Simulation summary

formula; system; method; remark; result
a free-standing (110) film of 4 cation layers cut from non-polar orthorhombic (Pbcn) Hf0.5Zr0.5O2; indexed on a 5.0 × 5.7 × 5.2 Å cell, Hf and Zr in alternate planes, bare; r²SCAN+rVV10; "not checked against measurements; the k-mesh can miss a band edge"; "IP (average of both sides) 6.65 eV; depth of the conduction band minimum below the vacuum level, averaged over both faces 2.10 eV; calculated bandgap energy (counting any surface states) 4.55 eV"
a free-standing (011) film of 6 cation layers cut from polar orthorhombic (Pca21) HfO2; polar axis c, 1×2 cell, with 1 × (O²⁻ added on the positive face and O²⁻ taken off on the negative face) per 74 Å² cell; r²SCAN+rVV10; "not checked against measurements; the k-mesh can miss a band edge"; "IE (positive polar face) 5.27 eV; IE of the P⁻ face 5.92 eV; electron affinity χ of the positively poled surface 2.16 eV; electron affinity (negative polarization face) 2.82 eV; calculated bandgap energy (counting any surface states) 3.10 eV"